DFT results

chlorine at the site of an oxygen dangling bond backed by one Al near the a-Al$_2$O$_3$/ML WSe$_2$ interface, 1.2 Å into the amorphous Al2O3 from interface 2; HISS (remark: one site in one model; the defect moves or rebonds away from this site; includes a wider rearrangement of the stack; not checked against measurements); passivation reaction energy (negative if exothermic) exchanging atoms with Cl2 molecules and O2 molecules (Fermi level at mid-gap of monolayer WSe2) 1.30 eV